Computed values

We ran B3LYP-D4/C-PCM on the third transition state (TS3) on the pathway in which HF2⁻ attacks Si(GeH3)(SiH3)(OH)-GeH3 (a cluster representing SiGe) in water and cleaves its Si–Ge bond (3 further explicit waters, etchant at 1 mol/L, associative path; at this point: H transfer) and found that its Si–Ge distance to the leaving group is 4.212 Å and its imaginary-mode frequency ν_i (magnitude) is 781 cm-1.
When the first TS in the Si-Ge bond-breaking reaction of NH2O⁻(aq) with the SiGe model cluster SiH2(OH)-GeH3 (3 further explicit waters, etchant at 1 mol/L, associative path; at this point: Si-O forms and H transfer) is calculated with B3LYP-D4/C-PCM, the Si–Ge distance to the leaving group is 2.388 Å, the imaginary-mode frequency ν_i (magnitude) is 100 cm-1, the silicon–oxygen separation along the forming bond is 2.417 Å and the angle between the incoming and leaving groups at the reaction center is 79 degrees.
We ran B3LYP-D4/C-PCM on the second transition state in the aqueous cleavage of the Si-Ge bond of Si(OH)3-Ge(SiH3)3 (a cluster model of SiGe) by OH⁻ (3 further explicit waters, etchant at 1 mol/L, associative path; at this point: Si-Ge breaks) and found that its Si–Ge distance to the leaving group is 2.800 Å and its imaginary-mode frequency ν_i (magnitude) is 91 cm-1.
When the transition state in the aqueous oxidation of the Si-Ge bond of SiH2(GeH3)-GeH3 (a cluster model of SiGe) by Cl2 (3 further explicit waters, etchant at 1 mol/L, one-step oxidation; at this point: Si-Cl forms, Ge-Cl forms, Si-Ge breaks and Cl-Cl breaks) is calculated with B3LYP-D4/C-PCM, the Si–Ge distance to the leaving group is 2.580 Å, the imaginary-mode frequency ν_i (magnitude) is 190 cm-1, the silicon–chlorine separation along the forming bond is 2.635 Å and the angle between the incoming and leaving groups at the reaction center is 67 degrees.